First-principles data

Task: estimate the HSE06 + one-dimensional multiphonon theory result for a Cu atom occupying a Hf lattice site (CuHf) in m-HfO2 (net spin 2 μB at charge -1 and 1 μB at charge -2, in a metastable form at charge -1) (remark: the host also self-traps holes; from an extrapolated curve; near or past the s-wave limit, so it only shows fast capture; such values missed their lab check badly, and real capture can be far faster).
Answer: direct multiphonon hole capture cross-section at 300 K, charge state -2 8.4e-14 cm², direct multiphonon hole capture cross-section at 150 K, charge state -2 1.8e-13 cm², direct multiphonon hole capture cross-section at 450 K, charge state -2 5e-14 cm², direct multiphonon hole capture coefficient at 300 K for the defect in charge state -2 5.5e-07 cm³/s and local Arrhenius activation energy of the cross-section for capturing a hole at charge -2, near 300 K -0.03 eV